| compound | symmetry | system | functional | remark | result |
|---|---|---|---|---|---|
| YAl3N4 | Cm | Pd(Al) center, chemically ordered alloy, 2a site, 4 N neighbors, mean bond length 1.95 Å | HSE06 | less sure for a partly filled d or f shell; the host's gap may be too narrow | (−/2−) CTL above the VBM 2.38 eV; (−/2−) CTL below the CBM 1.35 eV; (2−/3−) CTL above the VBM 3.27 eV; (2−/3−) CTL below the CBM 0.46 eV |
| ordered In0.25Al0.75P | P-43m | Pt(i) center, ordered alloy | G₀W₀@r2SCAN + r2SCAN relaxation energies | a lower state may be missing; spin-orbit coupling matters here, and is left out; less sure for a partly filled d or f shell; a charge may not be stable; the host's gap may be too narrow; not converged with the cell's size; not checked against measurements | (2+/+) CTL above the VBM 0.24 eV |
| β-gallia | - | H(i)-V(Ga) associate, Ga site in a shell of 4 O, mean radius 1.84 Å, charge states +1 and 0 with net moments of 1 μB and 2 μB respectively, the +1 state being metastable | HSE06 | may be a broken-symmetry spin state; one charge is never the lowest (negative U); the spin is unsure | (+/0) CTL above the VBM 0.94 eV; (+/0) CTL below the CBM 3.26 eV |
| magnesium aluminium oxide spinel | Fd-3m | vanadium dopant on a magnesium site | HSE06 | less sure for a partly filled d or f shell; the host's gap may be too narrow; this method missed its lab check | (3+/2+) CTL above the VBM 1.43 eV; (3+/2+) CTL below the CBM 5.75 eV; (2+/+) CTL above the VBM 2.13 eV; (2+/+) CTL below the CBM 5.05 eV; (+/0) CTL above the VBM 5.08 eV; (+/0) CTL below the CBM 2.10 eV |